First-principles data

## aqueous oxidation of the Si-Si bond of Si(OH)-Si at a corner of a ten-atom cage cut from silicon and capped with H, as on a (111) face (a cluster model of silicon) by peracetic acid with HF, 3 further explicit waters, etchant at 1 mol/L, its parts already together, an alternative to the lowest path found, one-step oxidation
ωB97M-V/C-PCM//B3LYP-D4 results
remark: this method missed its lab check
effective activation Gibbs energy at 25 °C (maximum rise above the lowest preceding minimum, reactants included): 107.5 kJ/mol

## regular Si atom (as a self-trapping site) near the interface of La-doped HfO2/SiO2 on Si(001), 0.6 Å into the amorphous HfO2 from interface 2, the first interface of SiO2 with HfO2, at a site bonded to 4 O
HSE06 results
remark: one site in one model
net magnetic moment (spin only) in charge state 0: 0.00 Bohr magnetons

## baddeleyite (zirconium oxide), vanadium incorporated on the zirconium sublattice, charge -1, spin 1, about C1 symmetry, nucleus: O with 1 V at 2.13 Å and 3 Zr at 2.13 to 2.24 Å, 2.13 Å from the atom with the most spin
PBEsol on HSE06 geometries results
isotropic ¹⁷O hyperfine constant A_iso: 2.14 MHz
anisotropic part b of the ¹⁷O hyperfine interaction (A∥ = a_iso + 2b): -1.56 MHz
¹⁷O CQ: -1.26 MHz
Voronoi spin population of the atom: 0.015 electrons

## NiCl₂(10-14) with an extra NiCl₂ formula unit, reaction Ni* + 2 Cl* + en(g) → NiCl2(en)(g) (en = ethylenediamine) at the added Ni atom (originally bonded to 4 Cl), 1.44 nm² cell
r2SCAN+rVV10 results
remark: not checked against measurements
total reaction energy per atom removed: -0.91 eV

## amorphous SiO2 with 4.1 OH per nm², band of the C-C stretch of CH bonded to two C (mixed with the bend of CH bonded to two C; the 3rd highest in wavenumber of 4 such; one mode per cell) at the reacting site after the step O-H* + SiPh(OMe)3 → O-SiPh(OMe)2* + MeOH, 1.5 nm² cell
PBEsol results
remark: one small patch, and a learned potential made the glass; the product may have lower forms
⟨d⟩ of the stretching bonds: 1.402 Å

## C in Fd-3m, Mg on C's site next to O on C's site, charge -1, spin 1/2, about Cs symmetry, nucleus: C with 4 C at 1.53 to 1.54 Å, 3.7 Å from the atom with the most spin, mean of 2 alike
r2SCAN on HSE06 geometries results
Voronoi spin population of the atom: 0.011 electrons

## A-lanthanum(III) oxide, fluorine incorporated on the oxygen sublattice paired with a vacancy on the oxygen sublattice, charge -1, spin 1, on the O site with 6 La at a mean 2.73 Å and the O site with 4 La at a mean 2.39 Å, about Cs symmetry, nucleus: La with 6 O at 2.38 to 2.85 Å, 3.68 Å from the atom with the most spin
r2SCAN on HSE06 geometries results
Voronoi spin population of the atom: 0.093 electrons

## oxygen in-diffusion at Rh(111), the most weakly bound atom of an adsorbed layer of 14.2 O atoms/nm² (8 per cell), with the others left on the surface, from its most stable site on the surface to that up to 2.15 Å deep
r2SCAN+rVV10 + harmonic transition-state theory on rescaled rev-vdW-DF2 geometries and vibrations results
remark: not checked against measurements; the slab may have a lower magnetic state; the saddle leads to a state with a displaced host atom
decimal logarithm of the rate constant k in reciprocal seconds at 200 °C: -15.7
decimal logarithm of the rate constant k in reciprocal seconds at 300 °C: -10.6
decimal logarithm of the rate constant k in reciprocal seconds at 400 °C: -7.1

## ferroelectric orthorhombic hafnium dioxide, tantalum incorporated on the hafnium sublattice paired with zirconium incorporated on the hafnium sublattice, charge 0, spin 1/2, about C1 symmetry, nucleus: Hf with 7 O at 2.04 to 2.26 Å, 3.38 Å from the atom with the most spin
PBEsol on HSE06 geometries results
remark: the electron may be partly the host's own
Voronoi spin population of the atom: 0.012 electrons

## bare tetragonal W2N(001), of the β-Mo2N type, etch step *W + *NH2 + HF(g) → *W-F + NH3(g) (HF turning NH2 into NH3; once the site has reacted with 2 HF), 1.46 nm² cell
r2SCAN+rVV10 results
remark: the surface is metastable, as it has a lower form
zero-point correction to the activation barrier from the adsorbed state: -0.07 eV
zero-point energy correction to the transition-state energy, relative to the separated reactants: -0.01 eV
ZPE correction to the adsorption energy before reaction: 0.06 eV
ΔZPE of reaction (separated reactants → separated products): 0.00 eV

## amorphous In-Zn-O with In:Zn = 1:3, Zn atom (neighbours O at 1.92, 1.94 and 2.01 Å; H at 1.70 Å; nearest metal Zn at 2.70 Å; 1.7 Å from the defect) at an O vacancy holding one H (charge +1; as H on metal; the missing O was bonded to 2 In and 2 Zn; nearest metals Zn at 1.9 Å, Zn at 2.2 Å, In at 2.4 Å, In at 2.4 Å and Zn at 3.1 Å)
r2SCAN results
remark: not checked against measurements; a learned potential made the glass; without the cell's charged background, about 0.2 eV higher per unit of positive charge; with the core hole its sign may differ
initial-state Zn 1s core-level binding energy shift relative to the Zn average in the defect-free film: 0.95 eV
Zn 1s binding energy shift in the initial-state approximation, relative to the same atom without the defect: 0.88 eV

## SiO₂ on (110)-oriented Si₀.₇₅Ge₀.₂₅ strained to match the silicon lattice, O atom (bonded to 2 Si at 1.62 to 1.66 Å with an angle of 142°; 3.3 Å from the defect's centre; 0.9 Å into the amorphous SiO2 from the interface) at a Si dangling bond (backed by three Si, a centre of the Pb family) (charge 0; spin moment 1 μB; 0.8 Å into the Si0.75Ge0.25 from the interface) in a stack
r2SCAN ΔSCF on HSE06 geometries results
remark: atoms' shifts narrowly missed their lab check; one small model of the interface; the mean of any spin-split line
O 1s binding energy shift relative to the average inside the defect-free amorphous SiO₂: -0.91 eV

## ZB gallium monoarsenide, zinc incorporated on the gallium sublattice paired with a vacancy on the arsenic sublattice, charge 0, atom: Ga with 3 As at 2.50 to 2.62 Å and 1 Ga at 2.98 Å, 2.0 Å from the defect
r2SCAN ΔSCF results
remark: such values missed their lab check, which had only other elements; one k-point can split like atoms by about 0.3 eV
Ga 2p core-level shift relative to the perfect crystal: -0.17 eV
initial-state component of the gallium 2p XPS chemical shift, referenced to the defect-free host: -0.04 eV
final-state term of the Ga 2p CLS (referenced to the defect-free bulk): -0.13 eV

## monolayer MoS₂ with 8.6 O per nm² added, recoil ejection of SO from the surface, kick along the outward normal to the group SO as a whole, which has 2 S-O bonds to the surface and whose S lies 3.25 Å below the highest atom, 1.40 nm² cell at 0 K, one trajectory after a recoil of 3.075 eV, the departing fragment being the kicked atoms with any ligands that hung on them, less any that have broken away
r2SCAN molecular dynamics results
remark: may be off, as the trajectory didn't conserve energy well
peak retarding force on the leaving fragment: 1.63 eV/Å
rise of the departing fragment at the greatest force: 0.61 Å

## one incorporated water molecule, molecular or as an OH pair, in amorphous Ga-Zn-O with atomic ratio Ga:Zn = 5:1, at a site beside a void where it rests at charge 0 as a whole molecule, with O bonded to Ga at 1.96 Å
r2SCAN results
remark: a learned potential made the glass; not checked against measurements, and a related check on crystals missed; one site in one model
energy of the dissociated state (two OH groups) relative to the molecular state: 0.07 eV

## amorphous InGaZnO₄ with a surface OH density of 6.9 nm⁻², Hf atom (bonded to 4 N, and to O of the surface) of intact adsorbed Hf(NEtMe)4, coverage 0.43 per nm²
r2SCAN+rVV10 results
remark: one small patch, and a learned potential made the glass; the surface is metastable, as it has a lower form; at best metastable, as a reacted form is lower
length of the shortest hafnium–nitrogen bond: 2.01 Å
d_max(Hf–N): 2.27 Å
Hf–O(surf) bond length: 2.19 Å
height along the surface normal, measured from the adsorbate-free slab's topmost heavy atom: 1.1 Å

## clean 2×1-reconstructed Si₀.₅Ge₀.₅(001) surface, band of the Si-H stretch of SiH bonded to two Ge and Si (one mode per cell) at the reacting site after the step BH3(g) → BH2* + H* (at the two atoms of one dimer (bare Si and bare Si)), 2.5 nm² cell
rev-vdW-DF2 results
remark: the product may have lower forms
⟨d⟩ of the stretching bonds: 1.513 Å

## zinc blende ZnS, lead incorporated on the zinc sublattice, net spin 0 μB at charge +2 and 1 μB at charge +1
DD-r2SCAN results
total mass-weighted distortion ΔQ (+2/+1): 2.07 amu^½ Å
largest atomic displacement between the +2 and +1 charge states: 0.13 Å

## splitting of surface-bound Si₃H₈ into surface-bound SiH₃SiH₂ and SiH₃ on the Si-terminated (210) face of HfSi (b shortest, a longest)
harmonic transition-state theory on rev-vdW-DF2 results
remark: this method missed its lab check on barriers
log10 of the reactive sticking coefficient at 300 °C: 0.0

## fluorinated beta-Ga₂O₃(010), 11.6 F/nm², ligand transfer F* + SiH2Cl2 → Cl* + SiH2FCl, which hands Cl to a top Ga atom (originally bonded to 3 F and 2 O), 1.37 nm² cell
HSE06-D3(BJ)//r2SCAN+rVV10 results
remark: not checked against measurements; the surface is metastable, as it has a lower form
energy of the deepest minimum found relative to the separated reactants: -1.69 eV

## molybdenum in Im-3m, ordered alloy with Ag substituting for 1 of 16 Mo atoms, neutral Mo15Ag cell of symmetry Pm-3m, in tension along [100], other stresses relaxed
r2SCAN results
transverse strain ε_[010] under an applied tensile strain of 12.5%: -3.8 %
transverse strain ε_[010] under an applied tensile strain of 13.8%: -4.3 %
transverse strain ε_[010] under an applied tensile strain of 15%: -4.8 %

## cobalt monosilicide in P2₁3, randomly located nitrogen interstitial defects (N_i), 6.2 per 100 lattice sites, begun with parallel moments, atoms at rest, averaged over directions
LDA + Kubo-Greenwood on PBEsol geometries results
remark: not checked against measurements; unreliable and perhaps mostly an artifact, as the method gives even the perfect crystal a sizable resistivity; the host has few or slow carriers, so it may be off severalfold
residual electrical resistivity of the up-spin subband alone (initial moments taken as spin up): 790 μΩ·cm
single-spin-channel residual resistivity ρ0 (spin antiparallel to the initial magnetisation): 790 μΩ·cm

## amorphous In-Zn oxide (In:Zn = 1:5), Zn atom (bonded to 4 O; 2.64 Å from the defect) at an O vacancy with one H 2.3 Å away (charge -1; as H on metal; the missing O was bonded to 1 In and 4 Zn; the metals nearest to the vacant site are Zn at 1.5 Å, Zn at 1.7 Å, Zn at 2.0 Å, Zn at 2.4 Å and In at 2.4 Å)
HSE06 on r2SCAN geometries results
remark: such values missed their lab check; a learned potential made the glass; it may ionize in a larger cell; metals trap two of the electrons, and in HSE06 such forms are almost never as stable as charge +1; the sign means little, as η is near 1
zinc-67 quadrupolar coupling C_Q: 18.6 MHz

## β-Si₃N₄(0001) slab capped with 6.0 NH₂/nm² and 6.0 NH/nm², etch step (*N)2(*NH)Ti(NH2) + HCl(g) → (*N)2(*NH)TiCl + NH3(g) (HCl replacing NH2; Ti in place of the reacting Si atom), 1.50 nm² cell
HSE06-D3(BJ)//r2SCAN+rVV10 results
remark: r2SCAN+rVV10 missed its lab check on barriers; a higher saddle may lie on the way; the saddle covers only a later part of the step; the saddle covers only part of the step
reverse activation energy relative to the adsorbed products: 0.18 eV